Crystal & System & Method & Remark & Onset of the O K-edge absorption (where the cross-section reaches 0.25 Mb) [eV] & Centroid of the O K-edge absorption (over 528 to 548 eV) [eV] & Peak energy of the O K-edge absorption (1st of 2 peaks) [eV] & Peak energy of the O K-edge absorption (2nd of 2 peaks) [eV] \\
\hline
amorphous InGaZnO4 (cooled at 3 K/ps) & O atom (neighbours Ga at 1.94 Å (which has 5 O), Ga at 1.99 Å (5 O), In at 2.24 Å (5 O), In at 2.30 Å (6 O); 1.74 Å from the defect) at an O vacancy (charge +2; the missing O was bonded to 3 Ga; nearest metals Ga at 1.7 Å, Ga at 2.1 Å, Ga at 2.7 Å, Ga at 2.7 Å and In at 3.3 Å), 1 eV broadening, energy scale calibrated to ZnO's measured peak & r²SCAN with a full core hole & such values missed their lab check; a learned potential made the glass; includes a lasting rearrangement of the glass & 532.12 & 538.82 & 533.8 & 539.7 \\